## pre-reactive complex of CH3CH(CH3)OH and Co(acac)2 on the gas-phase protolysis path eliminating acacH to give Co(CH3CH(CH3)O)(acac), quartet; Hacac: acetylacetone (enol), acac: acetylacetonate
ωB97X-D3(BJ) results
Co-O distance (bond that the reaction breaks): 1.97 Å
Co-O Mayer bond order (bond that the reaction breaks): 0.79
H-O distance (bond that the reaction breaks): 0.97 Å
H-O Mayer bond order (bond that the reaction breaks): 0.93
Co-O distance (bond that the reaction forms): 2.14 Å
Co-O Mayer bond order (bond that the reaction forms): 0.30